## the reaction Br2* → 2 Br* on Si-terminated TaSi2(10-12)
rev-vdW-DF2 results
remark: the saddle is mainly another motion than the bond's breaking; a reactant or product has no intact minimum
r‡(Br–Br), breaking bond: 2.67 angstrom
magnitude of the imaginary vibrational wavenumber at the saddle point, slab kept rigid: 12 cm^-1
q_ads(TS), net Bader charge: -0.58 e